Task: estimate the DFT (LDA) result for Mg2PdZn [P4/mmm] ([001] axis strained uniaxially by +1%).
Answer: density of states N(E) averaged over approximately EF ± 0.2 eV 0.307 states/eV per atom

Task: estimate the DFT-PBE result for MgIr2O4 [Fd-3m] (+3% equibiaxial strain in (001)).
Answer: theoretical bandgap energy 0.90 eV

Q: What does DFT-PBEsol give for GaAl2P3 [P3m1]?
A: The bulk modulus B0 is 86 GPa.

Q: What does DFT-PBE give for K2CoNiF6 [P4/mmm] (remark: doubtful: a missing or small moment may come from starting with too little spin, or none)?
A: The mean atomic volume is 13.1 Å³ per atom.

Q: What does AM05 give for bcc W?
A: The density of states N(E) averaged over approximately EF ± 0.2 eV is 0.449 states/eV per atom and the avg. Fermi velocity vF is 8.396 10⁵ m/s.

Task: estimate the WC result for PdCd3 [Pm-3m].
Answer: density of states N(E) averaged over approximately EF ± 0.2 eV 0.305 states/eV per atom

Task: estimate the DFT-PBE result for GaAl2Sb3 [P3m1].
Answer: volumetric mass density 4.485 g/cc, average nearest-neighbor distance 2.695 Å, lattice constant a 4.404 Å, cell length c 10.78 Å and avg. NN distance at the Sb site (4 neighbors) 2.696 Å

Task: estimate the PET-OMat-S (machine-learned potential) result for ordered Zr0.25Ti0.75Si0.75Ge0.25 [Pm] (remark: without LO-TO splitting).
Answer: highest-frequency Γ mode without LO–TO splitting 422 1/cm